DFT results

When Ti4Nb4Mo4Co3Cu (space group P-43m) is calculated with optB88-vdW (remark: doubtful: it includes the strain energy of another functional's geometry), the mixing energy relative to TiNbMoCo and TiNbMoCu in the F-43m structure is 9.658 meV atom⁻¹.